DFT results

Q: What does r2SCAN+rVV10 give for LaPuNBr3 in C2/m?
A: The energy above hull (E_hull) is 16 meV atom⁻¹, the cohesive energy is 4.91 eV atom⁻¹, the density is 6.39 g/cm3 and the SOC-corrected formation energy is -2.037 eV atom⁻¹.

Task: estimate the r2SCAN meta-GGA result for RhPt3B2 in #12.
Answer: Re(ε) at 633 nm -0.76 and imaginary part of the dielectric constant at a wavelength of 633 nm 17

Q: What does r2SCAN+U give for CoPaF6 in R-3?
A: The n-type DOS effective mass is 25 m0, the conduction-band effective DOS at 300 K is 3.2e+21 cm^-3, the energy separation to the next conduction band of the same spin is 0.61 eV, the E_CBM(opposite spin) − E_CBM is 0.57 eV, the DOS effective mass m*_DOS (holes) is 33 m0 and the valence-band effective DOS at 300 K is 4.8e+21 cm^-3.

Task: estimate the r2SCAN+U result for CuMnOsO6 in P-31c.
Answer: saturation magnetic polarisation J_s 0.51 T and spin polarization at the Fermi level 100 %

Q: What does r2SCAN meta-GGA give for Fe2Ni2Cu in C2/m?
A: The density of states at the Fermi energy is 0.60 per eV per atom.

Task: estimate the r2SCAN+rVV10 shifted to the HSE06 gap result for Cs2HoTmSe4 in #10.
Answer: n_∞ 2.29, ε_∞ 5.24, RI at 589 nm 2.43, optical birefringence (λ → ∞) 0.063, Δn at 589 nm 0.088 and photon energy at which the direct absorption coefficient reaches 1 μm⁻¹ 3.34 eV

Task: estimate the r2SCAN meta-GGA result for K2TlAlF6 in #148.
Answer: EFG V_zz (K) 1.09 ×10²¹ V/m², asymmetry parameter of the electric field gradient at K 0.00, magnitude of e²qQ/h at the K site 1.59 MHz, highest nuclear quadrupole resonance frequency of potassium 0.794 MHz, EFG V_zz (Tl) 5.67 ×10²¹ V/m² and asymmetry parameter of the electric field gradient at Tl 0.00

Task: estimate the r2SCAN meta-GGA result for LaRuP2 in #11.
Answer: ⟨V_Bader⟩(La) 21.6 Å³, ⟨V_Bader⟩(Ru) 16.2 Å³ and ⟨V_Bader⟩(P) 21.3 Å³

Q: What does r2SCAN meta-GGA give for Y4FePd in C2/c?
A: The heat of formation is -0.21 eV atom⁻¹.

Q: What does r2SCAN meta-GGA give for VCr3Pd12 in #123?
A: The ⟨V_Bader⟩(V) is 10.1 Å³, the ⟨V_Bader⟩(Cr) is 10.8 Å³ and the ⟨V_Bader⟩(Pd) is 16.1 Å³.

Task: estimate the r2SCAN meta-GGA result for PdPtAl in #62.
Answer: density of states at the Fermi energy 0.32 per eV per atom

Task: estimate the r2SCAN meta-GGA result for ScRh2Sb in #139.
Answer: average imaginary part of the interband relative permittivity (800–2500 nm) 21